First-principles data

According to r2SCAN+D3(BJ), bismuthinite (Bi$_{2}$S$_{3}$) in Pnma ((100) biaxial strain, ε$_{∥}$ = +1.5%, ε$_{⊥}$ = 0) has an E(ε) − E(0) of 3.628 meV atom⁻¹ and an average in-plane stress (tensile positive) of 1.486 GPa.
At the PET-OMat-S (machine-learned potential) level, GaInO$_{3}$ II (under +0.75% shear between [0001] and [11-20]) shows an E(ε) − E(0) of 0.185 meV atom⁻¹ and a shearing stress of 0.655 GPa.
According to BLYP+D3(BJ), ZnSiN2 in R3m (-1.5% biaxial strain in the (10-10) plane, other dimensions held) has an E(ε) − E(0) of 6.773 meV atom⁻¹ and an average in-plane stress (tensile positive) of -7.014 GPa.
According to r²SCAN, Al$_{2}$CO in R-3m ((10-10) biaxial strain, ε$_{∥}$ = +2.25%, ε$_{⊥}$ = 0) has an E(ε) − E(0) of 14.48 meV atom⁻¹ and an average in-plane stress (tensile positive) of 10.14 GPa.
At the LDA level, ScK$_{2}$RbCl$_{6}$ in R-3 (uniaxial [11-20] strain of +0.5%) shows an E(ε) − E(0) of 0.041 meV atom⁻¹ and a uniaxial stress σ (positive in tension) of 0.088 GPa.
At the r²SCAN level, ZrHfO$_{4}$ in Pmn2$_{1}$ (uniaxial [100] strain of +1.5%) shows an E(ε) − E(0) of 1.860 meV atom⁻¹ and a uniaxial stress σ (positive in tension) of 3.930 GPa.
According to optB88-vdW, GaInNa$_{2}$H$_{4}$ in Amm2 (uniaxial [001] strain of +1.6%) has an E(ε) − E(0) of 0.344 meV atom⁻¹ and a uniaxial stress σ (positive in tension) of 0.568 GPa.
At the r²SCAN level, Zn$_{4}$MgSe$_{2}$Te$_{3}$ in R3m (uniaxial [1-100] strain of -2%) shows an E(ε) − E(0) of 2.178 meV atom⁻¹ and a uniaxial stress σ (positive in tension) of -1.275 GPa.